Simulation summary

With HSE06 on r2SCAN geometries, we obtain for a Zn atom (with a share of the trapped electrons; neighbours O at 1.96, 2.01 and 2.12 Å; nearest metal Ga at 2.35 Å; 2.63 Å from the defect) at interstitial H (charge -1; as a hydroxyl; nearest metals Zn at 2.3 Å, Zn at 2.5 Å, Ga at 2.6 Å, Zn at 2.6 Å and Ga at 2.7 Å) in amorphous-phase InGaZnO4 (remark: such values missed their lab check; a learned potential made the glass; metals trap two of the electrons, and in HSE06 such forms are almost never as stable as charge +1) a ⁶⁷Zn quadrupolar coupling constant C_Q of -26.3 MHz and an EFG asymmetry parameter η of 0.72.